DFT results

Crystal	Space group	System	Functional	Remark	Result
amorphous oxide with a metal composition of In:Ga:Zn = 3:1:2	-	Zn atom (bonded to 4 O at 1.91 to 2.00 Å) (the higher in coupling of 2 such), defect-free, quenched sample 1	r²SCAN	such values missed their lab check; a learned potential made the glass	QCC C_Q for Zn-67 20.4 MHz; asymmetry parameter η of the electric field gradient tensor 0.85
gaseous TiH3	-	name: titanium trihydride	ωB97M-V without VV10//ωB97X-D3(BJ)	-	net dipole moment 0.54 D
gaseous InMeF2	-	name: difluoro(methyl)indium	r2SCAN-D4//ωB97X-D3(BJ)	not checked against measurements	vertical ionization potential 11.12 eV; adiabatic IE 10.26 eV; vertical electron affinity EA_v 0.38 eV; adiabatic EA 1.49 eV; vertical detachment energy of the anion 2.38 eV
polar Pca2₁ orthorhombic ZrO₂	-	(001) film at -3% biaxial strain, uniform polarization reversal with oxygen crossing the cation planes, through Pbcm	HSE06 on r2SCAN+rVV10 geometries	not checked against measurements	ferroelectric switching energy barrier 139.8 meV per formula unit
reactant complex of the gas-phase reaction Si(CH3)3(NHSi(CH3)3) + B(OH)(OSiH3)2 → Si(CH3)3(OB(OSiH3)2) + Si(CH3)3(NH2)	-	singlet; second reactant: a molecular model of boron's hydroxyl; surface modeled: silica	PBE0-D3(BJ)//ωB97X-D3(BJ)	not checked against measurements	relative enthalpy ΔH at 298 K (isolated reactants taken as zero) -39.3 kJ/mol
gas-phase dissociation MoH2F4⁺ (rearranged) → MoHF4⁺ (rearranged) + H	-	-	ωB97M-V//ωB97X-D3(BJ)	not checked against measurements; spin-contaminated; lacks the spin-orbit correction	energy of dissociation at 0 K 2.57 eV
acetylacetone (enol) adsorbed on hydroxylated monoclinic HfO2(-111), with 2.3 terminal OH and 2.3 bridging OH per nm²	-	coverage 0.76 per nm², intact	RPA+rSE@PBEsol//r2SCAN+rVV10	not checked against measurements; at best metastable, as a reacted form is lower in r2SCAN+rVV10; a bond of the surface opens	binding energy to the surface (negative if bound) -1.45 eV
hydrogen-terminated 4H-SiC(0001̄) surface with bilayer-high steps	-	band of the umbrella of SiH3 bonded to Si (one mode per cell) at the reacting site after the step SiH2(g) + H* → SiH3* (at a surface Si atom at a step's edge; with very narrow terraces), 2.6 nm² cell	r2SCAN+rVV10	the product may have lower forms	wave number (harmonic) 889 cm-1; harmonic wavenumber after deuteration (H → D) 663 cm-1
non-crystalline Ga-Zn oxide of metal composition Ga:Zn = 5:1	-	Ga atom (neighbours O at 1.88, 1.90 and 1.90 Å; nearest metal Ga at 2.83 Å; 1.98 Å from the defect) with the most spin in its sphere at an O vacancy (charge +1; the missing O was bonded to 3 Ga; nearest metals Ga at 2.0 Å, Ga at 2.4 Å, Ga at 2.5 Å, Ga at 3.1 Å and Zn at 3.5 Å)	r²SCAN	a learned potential made the glass; this form is never the stable one in HSE06	N_s↑ − N_s↓ in the atom's PAW sphere 0.194 electrons; p spin population ρ_p inside the atom's PAW sphere 0.133 electrons; local d spin magnetization in the PAW sphere 0.001 electrons
the reaction Rh(MeCp)* → Rh* + (MeCp)* on Rh(211)	-	-	r2SCAN+rVV10//rev-vdW-DF2	the same calculation in rev-vdW-DF2 missed its lab check; the slab's lower magnetic state isn't used	E_a from the adsorbed reactant 0.50 eV
AlTiN₂	I4₁/amd	neutral titanium vacancy defect, reconstructed, with one Al atom moved from its own site to a site of Ti, removed Ti referred to the pure element	r2SCAN+rVV10 on rescaled r2SCAN geometries	not checked against measurements	defect formation enthalpy ΔH_f 2.36 eV
biaxially strained H-covered Si(001)-(2×1), ε = +3.0%	-	reaction PH3(g) + H* → PH2* + H2(g) (exchange with a surface group; the two bonds swap partners) at a surface Si atom, 2.51 nm² cell	transition-state theory on HSE06-D3(BJ)//r2SCAN+rVV10	not checked against measurements	log₁₀ of the rate of crossing the barrier from the gas, per free site, in s⁻¹, at p = 1 Torr and T = 400 °C -10.8; log₁₀ of the rate of crossing the barrier from the gas, per free site, in s⁻¹, at p = 1 Torr and T = 600 °C -7.6; log₁₀ of the rate of crossing the barrier from the gas, per free site, in s⁻¹, at p = 1 Torr and T = 800 °C -5.5; log₁₀ of the rate of crossing the barrier from the gas, per free site, in s⁻¹, at p = 1 Torr and T = 1000 °C -4.0; lg(k/s⁻¹), adsorbed state → TS, at 400 °C -3.7; lg(k/s⁻¹), adsorbed state → TS, at 600 °C -0.1